Computed values

| crystal | space group | system | functional | total spin population on the H atoms [electrons] | total spin population on the Hf atoms [electrons] | total spin population on the O atoms [electrons] | total spin population on the W atoms [electrons] | total spin population on the Zr atoms [electrons] |
|---|---|---|---|---|---|---|---|---|
| ordered Hf0.5Zr0.5O2 | Pc | (W_Hf–H_i) defect complex, polar o-phase, alternating Hf and Zr (001) layers, charge state -1, total spin S = 1, near-C1 point symmetry | DD-PBE0 on HSE06 geometries | 0.07 | 0.03 | 0.40 | 1.44 | 0.06 |